First-principles data

When triclinic In2NaNi2 in #2 is calculated with HSE06, the bulk modulus B_0 is 55 GPa. When cubic AgAuSb in #216 is calculated with PBEsol, the bulk modulus B_0 is 96 GPa.